one-shot HSE06 on r2SCAN+rVV10 orbitals and geometries predicts that a freestanding (101)-oriented tetragonal HfO2 (P42/nmc) thin film with a thickness of 5 cation layers (indexed with a = 3.6 Å, b = 3.6 Å, c = 5.2 Å, 4 × (O → NH) per 45 Å² on each surface) (remark: this method missed its lab check; it may have no barrier to the lower form; sensitive to the arrangement of H; only metastable; the k-mesh can miss a band edge) has a bulk-referenced ionization potential (average of the two surfaces) of 6.75 eV.
one-shot HSE06 on r2SCAN+rVV10 orbitals and geometries predicts that a free-standing (011) film of 8 cation layers cut from monoclinic (P21/c) ZrO2 (1×2 cell, bare) (remark: not checked against measurements; the k-mesh can miss a band edge) has an ionization energy averaged over both surfaces of 7.06 eV, a mean electron affinity of the two faces of 1.68 eV and a calculated band gap (counting any surface states) of 5.38 eV.
one-shot HSE06 on r2SCAN+rVV10 orbitals and geometries gives a vacuum-separated Hf0.5Zr0.5O2 (100) slab containing 6 cation planes and constructed from the non-centrosymmetric orthorhombic structure (space group Pca2_1) (c as the polar axis, Hf layers alternating with Zr layers, each surface carrying 2 adsorbed NH3 per 26 Å²) (remark: this method missed its lab check; sensitive to the arrangement of H; the k-mesh can miss a band edge) an ionisation potential from the bulk valence band maximum at the positively polarised face of 4.89 eV and an ionisation energy from the bulk band edge (polarisation's negative face) of 5.61 eV.
HSE06 on r2SCAN+rVV10 geometries predicts that anatase TiO2 (100) (bulk I41/amd, free-standing slab, 4 cation layers) (unpassivated) (remark: not checked against measurements; the k-mesh can miss a band edge) has an ionization energy averaged over both surfaces of 8.21 eV, a mean electron affinity of the two faces of 4.25 eV and a calculated band gap (counting any surface states) of 3.95 eV.